First-principles data

| Compound | Space group | Theory | Density of states within about 0.2 eV of the Fermi level [states/eV per atom] | Mean Fermi velocity [10⁵ m/s] | Spin polarisation near the Fermi level [%] | Largest spin moment on one atom [μB] |
|---|---|---|---|---|---|---|
| RhPtNiGa | F-43m, cubic | N12 | 1.191 | 1.865 | -58.10 | 0.496 |